Computed values

MoTlOCl4 (C2, no. 5); hybrid DFT (HSE06); calculated band gap: 1.8 eV